According to the study of adsorption in HSE06 (starting from r2SCAN's structures), the (221) surface plane of Ni-Be compound Ni5Be3 (Cmmm, No. 65) has a HSE06 ΔE_ads(H) of -1.01 eV, an E_ads of CH3 (HSE06) of 0.05 eV and a ΔE_ads(H) − ΔE_ads(CH3) (HSE06) of -1.07 eV.
According to the study of adsorption in HSE06 (starting from r2SCAN's structures), the (001) surface of Nb2Te (P4/nmm) has a HSE06 ΔE_ads(H) of 0.17 eV, a HSE06 ΔE_ads(N) of 1.20 eV and a difference in adsorption energies (H minus N) at the HSE06 level of -1.03 eV.
At the the study of adsorption in HSE06 (starting from r2SCAN's structures) level, the (110) surface of Mg2ZnO3 (Cmc21) (remark: at this coverage) shows a HSE06 ΔE_ads(H) of 0.787 eV.
According to the study of adsorption in HSE06 (starting from r2SCAN's structures), the (001) surface plane of strontium bismuth vanadium oxide Sr2BiV3O11 (P-1, No. 2) has a HSE06 ΔE_ads(H) of -0.24 eV.
At the the study of adsorption in HSE06 (starting from r2SCAN+rVV10's structures) level, the ordered CuGa0.5Al0.5Te2 (100) surface (I-4, No. 82) shows a HSE06 ΔE_ads(H) of -0.49 eV.
According to the study of adsorption in HSE06 (starting from r2SCAN's structures), the (10-10) surface plane of Ta-Rh compound Ta8Rh (R-3, No. 148) has a HSE06 ΔE_ads(H) of -1.215 eV.
At the the study of adsorption in HSE06 (starting from r2SCAN's structures) level, the (012) surface plane of tantalum nickel arsenide Ta2NiAs (P21/m, No. 11) shows a HSE06 ΔE_ads(H) of -1.109 eV.
At the the study of adsorption in HSE06 (starting from r2SCAN's structures) level, the (010) surface plane of hafnium titanium nitride HfTi5N5 (C2/m, No. 12) shows a HSE06 ΔE_ads(H) of -0.61 eV, a HSE06 ΔE_ads(Cl) of -2.33 eV and a difference in adsorption energies (H minus Cl) at the HSE06 level of 1.71 eV.
According to the study of adsorption in HSE06 (starting from r2SCAN's structures), the (10-12) surface plane of barium calcium oxide Ba2CaO3 (P-3m1, No. 164) has a HSE06 ΔE_ads(H) of 0.23 eV.
At the the study of adsorption in HSE06 (starting from r2SCAN's structures) level, the (10-1) surface plane of scandium titanium nitride ScTi4N6 (C2/m, No. 12) shows a HSE06 ΔE_ads(H) of -0.46 eV, a HSE06 ΔE_ads(Cl) of -1.42 eV and a difference in adsorption energies (H minus Cl) at the HSE06 level of 0.96 eV.
At the the study of adsorption in HSE06 (starting from r2SCAN's structures) level, the (10-14) surface of Mo15Se19 (R-3c) shows a HSE06 ΔE_ads(H) of 0.22 eV.
At the the study of adsorption in HSE06 (starting from r2SCAN's structures) level, the (201) surface plane of titanium nitride Ti4N (Cmmm, No. 65) shows a HSE06 ΔE_ads(H) of -1.564 eV.
At the the study of adsorption in HSE06 (starting from r2SCAN's structures) level, the ordered Zr0.75Ti0.25As (10-10) surface (P3m1, No. 156) (remark: on one of two sides that nearly tie) shows a HSE06 ΔE_ads(H) of -0.82 eV, an E_ads of OH (HSE06) of -1.888 eV and a ΔE_ads(H) − ΔE_ads(OH) (HSE06) of 1.07 eV.
According to the study of adsorption in HSE06 (starting from r2SCAN's structures), the (130) surface plane of titanium iridium nitride Ti3IrN (Cmcm, No. 63) has a HSE06 ΔE_ads(H) of -1.125 eV.
According to the study of adsorption in HSE06 (starting from r2SCAN's structures), the PtCuAsS2 (010) surface (Cmc21, No. 36) (remark: at this coverage) has a HSE06 ΔE_ads(H) of 0.57 eV and a difference in adsorption energies (H minus S) at the HSE06 level of -0.32 eV.
At the the study of adsorption in HSE06 (starting from r2SCAN's structures) level, the beta-TiAl2O5 (011) surface (Cmcm, No. 63) shows a HSE06 ΔE_ads(H) of -0.15 eV.